Simulation summary

formula & case & functional & remark & energy relative to AbC AcA stacking [meV per unit cell] & d$_{int}$ (distance between the layers' facing atomic planes) [Å] & dipole potential step (upper vacuum relative to lower vacuum) [mV] \\
\hline
antiparallel bilayer of H-WTe2 on PtS2 midway between AbC AcA and AbC BaB stacking & stacking order: bottom → top, anions: uppercase, in-plane lattices: strained to match & DFT-LDA & not checked against measurements & 49.90 & 3.133 & 361.8 \\